| compound | symmetry | system | theory | remark | result |
|---|---|---|---|---|---|
| 4H-SiC | P6_3mc, #186 | complex of antisite Si on the C sublattice and F in an interstitial position (Si_{C}–F_{i}), at the h site of C, total magnetic moment 1 μ_B for q = 0 and 0 μ_B for q = -1 | r2SCAN + one-dimensional multiphonon theory with HSE06 coupling | one charge is never the lowest (negative U); such values missed their lab check badly, and real capture can be far faster | electron-capture cross section of the 0 charge state at room temperature, direct multiphonon process 2.7e-19 cm² |
| cubic GaAs | - | substitutional Pd on the Ga site (Pd_{Ga}), net magnetization 3 μB (q = 0), 2 μB (q = -1) | HSE06 + one-dimensional multiphonon theory | the spin is unsure; from an extrapolated curve; other routes probably dominate; such values missed their lab check badly, and real capture can be far faster | σp (direct multiphonon, 300 K, q = -1) 6.2e-17 cm²; σp (direct multiphonon, 150 K, q = -1) 1.3e-18 cm²; σp (direct multiphonon, 450 K, q = -1) 4.3e-16 cm²; hole trapping coefficient at room temperature via direct multiphonon emission, trap charge state -1 prior to capture 9.5e-10 cm³/s; Ea(σp) near 300 K, q = -1 before capture 0.14 eV |
| monoclinic HfO2 | P21/c | interstitial W, net spin 0 μB at charge +2 and 1 μB at charge +1 | DD-r2SCAN + one-dimensional multiphonon theory with HSE06 coupling | a lower electronic state was found; depends on where the coupling is taken; such values missed their lab check badly, and real capture can be far faster | electron-capture cross section of the +2 charge state at room temperature, direct multiphonon process 2.6e-16 cm² |
| InGaZnO4 | P2/m, #10 | complex of substitutional Hf on the In site and a vacancy on the Ga sublattice (Hf_{In}–V_{Ga}), cation-ordered structure, In site coordinated by 6 O, average distance 2.19 Å, total magnetic moment 3 μB for q = +3 and 2 μB for q = +2 | DD-r2SCAN + one-dimensional multiphonon theory with HSE06 coupling | the same atoms are lower as another defect; the spin is unsure; an unsure charge correction; from an extrapolated curve; other routes probably dominate; such values missed their lab check badly, and real capture can be far faster | electron-capture cross section of the +3 charge state at room temperature, direct multiphonon process 1.5e-19 cm² |
| diamond cubic Si | Fd-3m, #227 | complex of an Au substitutional and a N substitutional (Au_{Si}–N_{Si}), net magnetization 2 μB (q = 0), 1 μB (q = -1) | HISS + one-dimensional multiphonon theory with HSE06 coupling | the spin is unsure; from an extrapolated curve; such values missed their lab check badly, and real capture can be far faster | electron-capture cross section of the 0 charge state at room temperature, direct multiphonon process 1.8e-19 cm² |
| wurtzite GaN | P63mc | Si on Ga's site next to a vacancy of Ga, net spin 1 μB at charge -1 and 0 μB at charge -2 | DD-r2SCAN + one-dimensional multiphonon theory with HSE06 coupling | from an extrapolated curve; other routes probably dominate; such values missed their lab check badly, and real capture can be far faster | σp (direct multiphonon, 300 K, q = -2) 1.2e-21 cm² |